First-principles data

Compound	Space group	Case	Theory	Remark	Total (electronic + ionic) dielectric constant
CdZn$_{3}$Be$_{2}$Se$_{3}$STe$_{2}$	P1	-	PBEsol	-	10.4
AgYSe$_{2}$	P$\bar{3}$m1	-	r²SCAN	-	21.9
NbTaSr$_{2}$O$_{7}$	Cm	-	r²SCAN	-	11.0
Ba2AuP	Fm-3m	+0.75% biaxial strain in the (111) plane	PBEsol	doubtful	38.7